{"compound": "TlCr3S5", "space_group": "C2/m", "method": "r2SCAN meta-GGA", "ρ [g/cm³]": 5.00, "ΔE vs. competing phases [meV atom⁻¹]": -12, "cohesive energy Ec [eV/atom]": 4.02}
{"compound": "LaCu2O4", "space_group": "C2/c", "method": "r2SCAN+U", "ΔEf [eV/atom]": -1.87}
{"compound": "CsNaPbO3(110) surface", "space_group": "C2/c", "method": "r2SCAN+rVV10", "VBM depth below vacuum [eV]": 4.27}
{"compound": "BaN2", "space_group": "C2/c", "method": "r2SCAN meta-GGA", "largest atomic magnetic moment [μ_B]": 0.22, "μ_0M_s [T]": 0.00, "spin polarization ratio at the Fermi energy (absolute value) [%]": 0.00, "energy change from FM to the most stable non-FM ordering [meV per magnetic atom]": -27}
{"compound": "KYTe2", "space_group": "R-3m", "method": "AFQMC on cohesion (with the RPA's size correction)", "auxiliary-field QMC cohesive energy E_coh [eV/atom]": 4.16, "correlation fraction of the cohesive energy (E_coh^corr/E_coh) [%]": 30}
{"compound": "Nb2Fe3Si", "space_group": "P6_3/mmc", "method": "r2SCAN meta-GGA", "volume per atom [Å³ per atom]": 13.4}
{"compound": "tsumoite (bismuth monotelluride)", "method": "r2SCAN+rVV10", "shear elastic modulus [GPa]": 19, "Young's modulus E [GPa]": 48}
{"compound": "Ge3Se4", "space_group": "P212121", "method": "r2SCAN+rVV10", "total magnetic moment per atom [Bohr magnetons per atom]": 0.00}
{"compound": "CoNb3S6", "space_group": "P6_322", "measured": "band gap = 0 eV (metallic, no gap)", "method": "PBEsol+DMFT at 600 K with a fixed double counting, paramagnetic", "charge gap of the paramagnetic DMFT solution [eV]": 0.0, "effective mass enhancement from dynamical mean-field theory": 2.86, "DMFT Sommerfeld coefficient per mole of formula units [mJ/(mol K²)]": 53.1, "maximum instantaneous local moment along a single axis (DMFT) [μ_B]": 1.81, "largest long-time local moment (z component, paramagnetic DMFT) [μ_B]": 1.43}
{"compound": "TiSe3", "space_group": "P21/m", "method": "r2SCAN+rVV10", "volume per atom [Å³ per atom]": 21.8}
{"compound": "elpasolite Na2LiAlH6", "method": "r2SCAN meta-GGA", "total magnetic moment per atom [Bohr magnetons per atom]": 0.00}
{"compound": "Hf2Zn3", "space_group": "Cmcm", "system": "(130) surface", "method": "r2SCAN meta-GGA", "surface formation energy [J/m²]": 1.88}
{"compound": "ordered CdTe0.2S0.8", "space_group": "P3m1", "method": "r2SCAN+rVV10", "ρ [g/cm³]": 5.07, "ΔE vs. competing phases [meV atom⁻¹]": 31, "cohesive energy Ec [eV/atom]": 2.85}
{"compound": "K2PtTe2", "space_group": "Immm", "method": "HSE06+D3", "Heyd–Scuseria–Ernzerhof (HSE06) bulk modulus B [GPa]": 32, "elastic shear modulus μ at the HSE06 level [GPa]": 15, "Young's modulus E from the HSE06 hybrid functional [GPa]": 38, "mean acoustic wave velocity [km s⁻¹]": 1.772, "smallest directional shear modulus [GPa]": 4.5}
{"compound": "pentaborane(9) (B5H9)", "space_group": "I4mm", "method": "r2SCAN meta-GGA", "computed VBM–CBM gap [eV]": 6.13}
{"compound": "ZrTaC2", "space_group": "R-3m", "method": "derived from VASP (r2SCAN) and from the RPA on formation and cohesion (on r2SCAN's orbitals)", "RPA–DFT formation energy discrepancy [eV/atom]": 0.038}
{"compound": "Zr2TcAl3", "space_group": "P63/mmc", "method": "r2SCAN meta-GGA", "volume per atom [Å³ per atom]": 17.4}
{"compound": "NbVO4", "space_group": "Pbcn", "method": "r2SCAN+DMFT at 600 K, paramagnetic", "maximum instantaneous local moment along a single axis (DMFT) [μ_B]": 2.12, "largest long-time local moment (z component, paramagnetic DMFT) [μ_B]": 1.88}
{"compound": "Li5Ni3N3", "space_group": "P-62m", "method": "r2SCAN+DMFT at 600 K", "magnetic-ion character at the poorer band edge in DMFT, set to 0 if gapless or if a wide band determines the gap [%]": 0.00}
{"compound": "MoZnAl2", "space_group": "I4/mmm", "method": "r2SCAN meta-GGA", "ΔEf [eV/atom]": -0.30}
{"compound": "Ti2NbTl", "space_group": "Cmcm", "method": "r2SCAN meta-GGA", "ΔEf [eV/atom]": -0.05}
{"compound": "RbCu2VS4", "space_group": "Ama2", "method": "r2SCAN meta-GGA", "compression modulus [GPa]": 25}
{"compound": "As2S5", "space_group": "Fdd2", "method": "r2SCAN+rVV10", "compression modulus [GPa]": 11}
{"compound": "ScCoSi", "space_group": "Pnma", "method": "r2SCAN meta-GGA", "ρ [g/cm³]": 5.04, "ΔE vs. competing phases [meV atom⁻¹]": -58, "cohesive energy Ec [eV/atom]": 5.26, "D(EF) [per eV per atom]": 0.33}